First-principles data

We ran r2SCAN on HSE06 geometries on the B_Mg-B_Mg associate in MgO (charge -1, spin 1/2, about C2v symmetry, nucleus: Mg with 6 O at 2.05 to 2.20 Å, 2.7 Å from the atom with the most spin, mean of 4 alike) (remark: the isotropic part lacks core polarization) and found that its isotropic hyperfine constant a(²⁵Mg) is 1.00 MHz and its b(²⁵Mg) = (A∥ − a)/2 is -0.10 MHz.

We ran r²SCAN on an H atom (neighbours In at 1.79 Å (which has 4 O), Zn at 1.88 Å (3 O); nearest O at 2.38 and 2.39 Å) at an O vacancy holding one H (charge -1; as H on metal; the missing O was bonded to 1 In, 2 Ga and 1 Zn; nearest metals Ga at 1.6 Å, Ga at 1.6 Å, Zn at 2.1 Å, In at 2.1 Å and In at 3.7 Å) in a-In–Ga–Zn–O with cation ratio In:Ga:Zn = 2:1:1 (remark: such values missed their lab check, which had only other elements; a learned potential made the glass; it may ionize in a larger cell; metals trap two of the electrons, and in HSE06 such forms are almost never as stable as charge +1) and found that its C_Q(²H) is 0.068 MHz and its asymmetry parameter η of the electric field gradient tensor is 0.10.

We ran r2SCAN ΔSCF on r2SCAN+rVV10 geometries on a surface Cu atom (bonded to 9 Cu, and to Cl and Mo of the adsorbate; 0.2 Å above the adsorbate-free surface's top heavy atom; one of 2 alike) beside the adsorbed product of the step MoCl4* → MoCl3* + Cl* (earlier: MoCl5 dissociates at its bond to Cl) on bare Cu(111) (coverage 1.14 per nm²) (remark: its lab check passed, but had no case like this; the product may have lower forms) and found that its Cu 2p3/2 binding energy (referenced to the Fermi level, calibrated to one measured line) is 932.58 eV, its Cu 2p3/2 BE shift from the substrate signal is -0.22 eV, its initial-state Cu 2p3/2 chemical shift referenced to the substrate signal is -0.29 eV and its final-state term of ΔEB(Cu 2p3/2) relative to the substrate peak is 0.07 eV.

We ran r²SCAN on Pca2₁ ZrO2 with Ba on 6.25% and Ta on 12.5% of the cation sites (no applied stress, one quasirandom Zr26Ta4Ba2O64 supercell, single-domain homogeneous reversal by way of the T phase (P4_2/nmc)) (remark: the same calculation in r2SCAN+rVV10 missed its lab check; real films switch at far lower fields) and found that its Ec (intrinsic, max. path slope, forward) is 8.6 MV/cm and its intrinsic switching field from the maximum slope of the energy path, backward is 10.7 MV/cm.

We ran r²SCAN on wurtzite CdSe (P63mc) with an I-for-Se substitution level of 2.78%, 4.9×10²⁰ per cm³ (periodic neutral dopants, pristine r2SCAN+rVV10 cell) (remark: not checked against measurements) and found that its average linear lattice expansion if the cell were free to relax is 0.420 %, its c-axis lattice strain upon cell relaxation is 0.534 %, its strain ⊥ c expected on cell optimisation is 0.362 %, its relative change in lattice parameter per unit dopant concentration is 8.58 Å^3 and its computed band gap change due to dopant-induced lattice strain alone is -0.033 eV.

We ran r2SCAN+rVV10 on rev-vdW-DF2 geometries on an ordered monolayer of the thiol C11H22S (R-SH → RS* + H*, R = undec-10-enyl, H* on a surface anion) on clean AlN(10-10) (molecular coverage 3.24 nm⁻², 1 per periodic cell) (remark: this kind of calculation missed its lab check; such changes were mostly too negative) and found that its work function change upon coating (vacuum level shift, no band bending) is -0.60 eV.

When HBr(ad) → Br(ad) + H(ad) on the Si-terminated tetragonal WSi2(112) slab pre-dosed with 6.4 Br per nm² (1.24 nm² surface supercell) is calculated with rev-vdW-DF2 (remark: this method missed its lab check on clean surfaces' barriers; the layer has a lower arrangement that the search missed; the surface itself rearranges), the transition-state energy relative to the gas-phase reactant is 0.24 eV and the coverage-induced shift of the transition-state energy from its clean-surface value, both relative to the gas phase is 0.54 eV.

We ran r²SCAN on Li on Zn's site next to a vacancy of Se in zinc-blende ZnSe [F-43m] (in its lowest form at each charge) (remark: not checked against measurements) and found that its defect relaxation volume in charge state -1 at EF = E_VBM is -19.6 Å^3, its V_rel (q = -1, EF = CBM) is -30.1 Å^3, its min. slope of formation energy vs. (001) biaxial tensile strain across orientational variants of the defect, q = -1, EF = VBM is 48 meV/%, its maximum dE_f/dε over defect orientations for biaxial tensile strain in the (001) plane, q = -1, EF at the VBM is 101 meV/%, its minimum ∂E_form/∂ε over orientations, uniaxial tension along [110] with lateral relaxation, charge state -1, Fermi level at Ev is 19 meV/% and its maximum strain derivative of the defect formation energy over orientations, uniaxial tension along [110], charge state -1, Fermi level at the VBM is 82 meV/%.

When orthorhombic Pbcn HfO2 (on a (101) polar-phase template at +3% epitaxial strain, each phase in its own minimum-energy orientation) is calculated with PBEsol (remark: not checked against measurements), the energy relative to the polar o-phase (Pca2_1) film is 1.5 meV per formula unit.

When the reaction H2S(g) → SH* + H* (dissociative adsorption) at neighbouring atoms of two dimers in one row (bare Ge and bare Ge) on bare Ge(001)-2×1 surface (surface cell area 2.56 nm²) is calculated with transition-state theory on HSE06-D3(BJ)//r2SCAN+rVV10 (remark: r2SCAN+rVV10 missed its lab check on barriers), the log10 k_ads→TS (k in s⁻¹) at 300 °C is 9.9, the log10 k_ads→TS (k in s⁻¹) at 400 °C is 10.2 and the log10 k_ads→TS (k in s⁻¹) at 500 °C is 10.4.

We ran LAK on r2SCAN geometries on a Ga atom (bonded to 4 O; 3.73 Å from the defect) at an O vacancy (charge +2; the missing O was bonded to 2 Ga and 1 Zn; nearest metals Ga at 2.0 Å, Ga at 2.1 Å, Zn at 2.5 Å, Ga at 3.6 Å and Zn at 3.7 Å) in non-crystalline Ga-Zn oxide of metal composition Ga:Zn = 5:1 (remark: such values missed their lab check; a learned potential made the glass) and found that its ⁷¹Ga quadrupole coupling constant (C_Q) is -19.4 MHz.

When CHCCHCC adsorbed on Al/Co-terminated CoAl(110) precovered with 6.6 O per nm² (0.91 nm² cell) is calculated with rev-vdW-DF2 (remark: the layer rearranges into a higher form than its reference, and a lower one may exist), the Bader net charge Q_ads is -2.17 e, the adsorption-induced work function change is -0.33 eV and the highest harmonic vibrational frequency of the adsorbate is 3030 1/cm.

We ran HISS on the Au_Si-N_Si associate in Si (overall spin moment 2 μB when the defect charge is 0, 1 μB when it is -1) (remark: the spin is unsure; such values missed their lab check) and found that its vertical photoluminescence energy for electron capture at charge 0 is 0.34 eV, its E_opt (vertical), electron photoionization to the conduction band from charge -1 is 0.69 eV, its vertical emission energy for recombination of a valence band hole with the defect in charge state -1 is 0.73 eV and its Franck-Condon photoionization energy for hole release from charge 0 is 1.08 eV.

When CH3CHOH adsorbed on the Ru(0001) surface precovered with 9.8 × 10^14 CO/cm² (1.02 nm² surface supercell) is calculated with RPBE//rev-vdW-DF2 (remark: the same calculation in rev-vdW-DF2 missed its lab check on clean surfaces; includes a transfer of charge that depends on the cell, and is probably overstated), the formation energy referenced to gas-phase CH4, H2O and H2 is 2.36 eV.

We ran DLPNO-CCSD(T)/CBS//B3LYP-D4 plus ωB97M-V/SMD solvation on the aqueous cleavage of the Si-Cl bond of Si(SiH3)3-Cl (a cluster model of silicon after a halogen's etch) by HF2⁻ (no further explicit waters, etchant at 1 mol/L, associative path) (remark: this method missed its lab check; rough, as its top isn't a saddle; with so few waters the barrier may be far off) and found that its Gibbs free energy of activation ΔG‡ at 25 °C for the greatest climb from the reactants or any previously reached minimum is 28.0 kJ/mol and its common logarithm of the transition-state theory (TST) rate per bond per second in 1 molar etchant at 25 °C is 7.9.

We ran r²SCAN on Y diffusion along the coincidence interface of Rh(111) with Ti-terminated TiN(111) (matched at 16:13 surface cells, rotated by 13.9°, TiN strained by -0.4% and -0.4%) (remark: this method missed its lab check; an idealized interface) and found that its total activation energy for diffusion along [-101] is 2.82 eV, its total activation energy for diffusion along [1-21] is 2.82 eV, its change in diffusion activation energy from bulk to boundary (direction of lowest activation energy) is -0.31 eV and its activation energy of the triple product sδD_gb minus that of bulk diffusion (easiest direction) is -0.55 eV.

When interstitial Mn in gamma-InSe [R3m] (with the pure elements as reservoirs) is calculated with r2SCAN+rVV10 with HSE06 band edges (remark: a lower state may be missing; not checked against measurements), the defect formation energy at mid-gap is 0.36 eV and the thermodynamically stable charge state at EF = E_VBM + Eg/2 is 2 e.

When the gas-phase oxidative addition Ni(CO)3 + HBr → NiHBr(CO)3 is calculated with ωB97X-D3(BJ), the reaction entropy change ΔS at 298 K and a pressure of 1 bar is -140.0 J/(mol K) and the change in zero-point energy on reaction is 7.5 kJ/mol.

We ran r2SCAN molecular dynamics on one impact of a neutral 5 eV F atom on amorphous InGaZnO4 with no surface termination (perpendicular incidence, aimed 0.1 Å off the highest In atom, path 1.69 Å from O (at the top) and 0.10 Å from In (1.2 Å below the top), substrate at 0 K, depths from the host's highest atom, positive downward, negative above) (remark: one trajectory, not a mean; a learned potential made the glass) and found that its distance from the projectile to the nearest atom at 56.4 fs is 2.83 Å and its distance from the projectile to the nearest atom at 74.4 fs is 3.38 Å.

When the reactant complex of the gas-phase abstraction Al(CH3CH(CH3)O)(CH3)2 + Br → Al(CH3CH(CH3)O)(CH2)(CH3) + HBr (2S+1 = 2) is calculated with PBE0-D3(BJ)//ωB97X-D3(BJ) (remark: not checked against measurements), the relative enthalpy ΔH at 298 K (isolated reactants taken as zero) is -134.7 kJ/mol.

We ran rev-vdW-DF2 on the band of the symmetric N-H stretch of NH2 bonded to Hf (one mode per cell) at the reacting site after the step O-HfI3* + NH3 → O-HfI2(NH2)* + HI (earlier: HfI4 binds at O-H and loses I as HI) on (101) surface of α-cristobalite SiO2 with 4.9 Q³ silanols/nm² (1.6 nm² supercell) (remark: the product may have lower forms) and found that its bond length averaged over the stretching bonds is 1.024 Å.

We ran r2SCAN+rVV10 on initially bare amorphous Al2O3, after replacing 0.9 O per nm² by 2 Br each (1.11 nm² cell) (remark: a rebuilt layer, which a real surface needn't reach; one patch of a glass that a learned potential made) and found that its ΔE_vac vs. the unmodified surface (referenced to the potential deep in the slab) is 0.64 eV.

When As solute at the CSL-matched Cu(111)‖Ru(0001) interface (area per solute 0.72 nm², surface cell ratio 13:12, relative rotation 16.1°, residual Ru strain -2.7% / -2.7%) is calculated with r²SCAN (remark: this method missed its lab check; an idealized interface, with no sites tried inside the Ru; the conductor would break within itself first), the Rice-Wang embrittlement energy per solute atom, signed negative for embrittlers and positive for cohesion enhancers, solute ending up on the Ru fracture surface is -1.67 eV and the change in the Griffith work of interfacial separation due to the solute (solute on the Ru fracture surface) is -0.37 J/m².

We ran PBEsol on r2SCAN geometries on Y_i in amorphous Ti42Si8N50 (initial guess: largest voids, structure relaxed, mean across sites) (remark: the same calculation in r2SCAN missed its lab check; a learned potential made the glass; a lower path may be missing; the glass settled further at some sites; single hops understate the barrier to diffusion) and found that its smallest single-jump activation barrier is 2.01 eV and its E_sol at the TS of the minimum-barrier hop (vs. bulk Y) is 0.04 eV.

We ran LAK on r2SCAN geometries on a Ga atom (bonded to 5 O; 3.66 Å from the defect) at an O vacancy (charge 0; the missing O was bonded to 3 Ga; nearest metals Ga at 1.4 Å, Ga at 1.7 Å, Ga at 2.3 Å, Ga at 3.0 Å and Ga at 3.6 Å) in Ga2O3 with an amorphous structure (remark: such values missed their lab check; a learned potential made the glass) and found that its ⁷¹Ga quadrupole coupling constant (C_Q) is 19.8 MHz.

When V_Si near the SiO2/Si0.75Ge0.25(110) interface (Si0.75Ge0.25 pseudomorphic to Si) (4.7 Å into Si0.75Ge0.25 from interface no. 1, site having 1 Ge and 3 Si atoms as bonding partners) is calculated with HSE06 (remark: one site in one model; shallow levels aren't counted), the q(EF = E_VBM), Si0.75Ge0.25 is 0.00 e and the most stable defect charge when the Fermi energy is at the bottom of the Si0.75Ge0.25 conduction band is -2 e.

We ran HSE06 ΔSCF on r2SCAN geometries on a Zn atom (neighbours O at 1.93, 1.98, 2.23 and 2.36 Å; H at 1.69 Å; nearest metal Zn at 2.74 Å; 1.69 Å from the defect) at interstitial H (charge -1; as H on metal; nearest metals Zn at 1.7 Å, Zn at 1.7 Å, Zn at 2.8 Å, Zn at 3.1 Å and Ga at 3.2 Å) in non-crystalline Ga-Zn oxide of metal composition Ga:Zn = 1:1 (remark: not checked against measurements; a learned potential made the glass; usually not the lowest form at this charge; without the cell's charged background, about 0.2 eV higher per unit of positive charge) and found that its Zn 2p core-level binding energy shift relative to the Zn average in the defect-free film is -0.02 eV.

We ran r2SCAN+rVV10//rev-vdW-DF2 on Si2Cl6* dissociation to 2 SiCl3* on the Si-terminated (112) surface of tetragonal MoSi2 with 9.7 O adatoms per nm² (1.24 nm² surface supercell) (remark: the same calculation in rev-vdW-DF2 missed its lab check on clean surfaces' barriers; the surface itself rearranges; the layer rearranges into a lower form than its reference; counts from the reactant's rearranged layer; the top may be too high, as its layer is in a higher form than the reactant's; the search may have missed a lower arrangement of the layer; may include a further rebuilding of the surface; a lower path may have been missed; only an estimate, as no saddle converged) and found that its reaction barrier measured from the adsorbed reactant is 2.49 eV.

When O on Sb's site at the intrinsic stacking fault on (111) in AlSb [F-43m] (charge +1, relative to its site in the bulk on the polar fault's lower-energy side) is calculated with PBEsol on rescaled r2SCAN geometries (VASP) (remark: not checked against measurements; uncertain by about 0.005 eV from the potential step across the fault), the site energy at 0.5 Å from the fault center toward the anion face (hexagonal stacking) is -0.039 eV and the site energy at 3.1 Å from the fault center toward the cation face (hexagonal stacking) is -0.049 eV.

We ran r2SCAN+rVV10//rev-vdW-DF2 on Cl adsorbed on the Al/Ir-terminated (110) surface of IrAl with 3.9 preadsorbed I atoms per nm² (1.02 nm² surface supercell) (remark: the same calculation in rev-vdW-DF2 missed its lab check on clean surfaces) and found that its E_ads (negative if bound) is -2.97 eV and its ΔΔE_ads vs. clean surface (positive = weaker binding) is 0.41 eV.

When a shorted thin-film capacitor of wurtzite-structured Zn0.67Mg0.33O(0001) with Si-terminated NiSi2(111) as top and bottom electrodes (8 cation planes thick, ordered alloy with zigzag chains of the rarer cation, fluorite-type NiSi2 strained to fit the film, abrupt single-domain model, planes counted from the interface that the polarization points away from) is calculated with r2SCAN+rVV10 (remark: not checked against measurements), the avg. cation Bader charge, cation plane no. 7 is 1.40 e and the avg. cation Bader charge, cation plane no. 8 is 1.23 e.

We ran r²SCAN on cleavage through a sheet of interstitial O in the (10-10) plane of GaN [P63mc] (wurtzite-type, 1 O per 4 planar primitive cells (1.51 at./nm²), electrically neutral cell, fracture through the 1.84 Å gap between atomic planes, Ga and N in the outermost layer of each face) (remark: not checked against measurements) and found that its W_sep(with O) − W_sep(pure) per O atom for rigid cleavage is -1.53 eV, its ideal cleavage strength (rigid separation) is 35.0 GPa and its relative change in maximum cleavage stress compared with the pristine crystal is -6.4 %.